Crystal; Space group; Functional; Remark; E_mix (ref. GaSe and GaTe, both R3m) [meV/atom]
Ga2TeSe; Pm; HISS+SOC; doubtful: it includes the strain energy of another functional's geometry; 16.09